DFT results

With detailed balance with unit sticking on RPBE//rev-vdW-DF2, we obtain for MoF₅ on Si-terminated Mo₅Si₃(110) (remark: the same calculation in rev-vdW-DF2 missed its lab check on binding energies; some starts fell apart, so it may be short-lived) a log10 k_des (s⁻¹) at 200 °C of 7.4, a log10 k_des (s⁻¹) at 300 °C of 9.4 and a log10 k_des (s⁻¹) at 400 °C of 10.8.
With scalar-relativistic Hartree-Fock, we obtain for an isolated neutral S–S atom pair (lowest state identified, atoms colliding head-on, vs. initial relative kinetic energy) (remark: not checked against measurements) a minimum approach distance at an energy of 1 eV of 1.547 Å, a minimum approach distance at an energy of 3 eV of 1.486 Å, a minimum approach distance at an energy of 10 eV of 1.356 Å, a minimum approach distance at an energy of 30 eV of 1.180 Å, a minimum approach distance at an energy of 100 eV of 0.926 Å and a minimum approach distance at an energy of 300 eV of 0.654 Å.